First-principles data

trigonal MoPtS₃Te in P3m1 by PBEsol+DMFT -> long-time d-shell moment in the paramagnet (maximum over sites) 0.111 Bohr magnetons, largest equal-time local magnetic moment of any d shell 1.837 Bohr magnetons
orthorhombic RuAl₇ in Cmmm by PET-OMAD-S (machine-learned potential) -> bulk modulus B 109 GPa